Computed values

formula & case & functional & remark & doping-induced valence band edge shift (aligned at the host cores) [eV] & remaining spectral weight at the top of the valence band [%] & S contribution to the valence band maximum [%] & CBM shift upon doping, with host-core alignment [eV] & unfolded weight at the conduction band edge E$_c$ [%] & S character of the CBM [%] \\
\hline
2H-MoSe2 (P63/mmc) with S on 2.08% of the Se sites (6.7×10²⁰ cm⁻³) & bulk layered crystal, periodic array of neutral dopants, at the undoped r2SCAN+rVV10 lattice, no spin-orbit coupling & TASK on r2SCAN+rVV10 geometries & not checked against measurements & 0.006 & 100 & 0.7 & 0.008 & 98 & 0.3 \\